When AgCuHgGeSe<sub>4</sub> (I-4) is calculated with r²SCAN+rVV10, the magnitude of the Ge quadrupole coupling constant is 0.791 MHz and the highest NQR transition frequency for Ge is 0.132 MHz.

When Ca<sub>2</sub>TaIr<sub>4</sub>Ge<sub>3</sub> (P-4m2) is calculated with r²SCAN, the magnitude of the Ta quadrupole coupling constant is 95.5 MHz and the highest NQR transition frequency for Ta is 20.5 MHz.

When Ba<sub>2</sub>IrAuN (P4/mmm) is calculated with r²SCAN+rVV10, the magnitude of the Ir quadrupole coupling constant is 1185 MHz, the highest NQR transition frequency for Ir is 592 MHz, the main component V<sub>zz</sub> of the EFG tensor at Au is -4.11 ×10²¹ V/m², the asymmetry parameter of the electric field gradient at Au is 0.00, the magnitude of the Au quadrupole coupling constant is 54.4 MHz and the highest NQR transition frequency for Au is 27.2 MHz.

We ran r²SCAN on Ba2Sr3Ga2 (C2/m) and found that its magnitude of the Ga quadrupole coupling constant is 26.6 MHz and its highest NQR transition frequency for Ga is 13.6 MHz.

When TaIrCu (Imm2) is calculated with r²SCAN, the magnitude of the Ir quadrupole coupling constant is 254 MHz, the highest NQR transition frequency for Ir is 136 MHz and the asymmetry parameter of the electric field gradient at Cu is 0.07.

When Ba<sub>3</sub>YbRuIrO<sub>9</sub> (P6<sub>3</sub>mc) is calculated with r²SCAN, the magnitude of the Ir quadrupole coupling constant is 707 MHz and the highest NQR transition frequency for Ir is 355 MHz.

When K<sub>3</sub>NaOs<sub>2</sub>O<sub>9</sub> (P6<sub>3</sub>/mmc) is calculated with r²SCAN, the magnitude of the Os quadrupole coupling constant is 251 MHz and the highest NQR transition frequency for Os is 144 MHz.

We ran r²SCAN on CaIr2Zn4 (I4/mmm) and found that its magnitude of the Ir quadrupole coupling constant is 637 MHz and its highest NQR transition frequency for Ir is 318 MHz.

We ran r²SCAN on Sr3AuAl3Si2 (P-62m) and found that its magnitude of the Au quadrupole coupling constant is 19.1 MHz and its highest NQR transition frequency for Au is 9.53 MHz.

When NbPd<sub>2</sub>Pt (Pmmn) is calculated with r²SCAN, the magnitude of the Pd quadrupole coupling constant is 4.80 MHz, the highest NQR transition frequency for Pd is 1.28 MHz, the main component V<sub>zz</sub> of the EFG tensor at Pt is 19.6 ×10²¹ V/m² and the asymmetry parameter of the electric field gradient at Pt is 0.65.

We ran r²SCAN on BaMg4Au (Pmma) and found that its magnitude of the Au quadrupole coupling constant is 97.8 MHz and its highest NQR transition frequency for Au is 50.3 MHz.

When La2Ag3AuSn4 (P-4m2) is calculated with r²SCAN, the magnitude of the Au quadrupole coupling constant is 101 MHz and the highest NQR transition frequency for Au is 50.3 MHz.